* a free-standing (001) film of 6 cation layers cut from tetragonal (P42/nmc) Hf0.5Zr0.5O2, indexed on a 3.6 × 3.6 × 5.2 Å cell, Hf and Zr in alternate planes, at +3% biaxial strain, bare, held to its symmetry: r2SCAN+rVV10 (remark: not checked against measurements) xx component of the bulk stress tensor at equal strain (x along the 5.21 Å in-plane cell vector, positive for tension) 16.67 GPa, in-plane normal stress of the equally strained bulk transverse to the 5.21 Å lattice vector (positive in tension) 16.50 GPa, magnitude of the in-plane shear stress along the 5.21 Å cell edge in the bulk crystal at the same strain 0.02 GPa